Simulation summary

hexagonal RbZnP in P-6m2 by LDA → hole mass (harmonic mean over directions) 0.222 m_e
tetragonal Cs$_{2}$NaLaBr$_{2}$Cl$_{4}$ in I4/mmm by LDA → hole mass (harmonic mean over directions) 1.511 m_e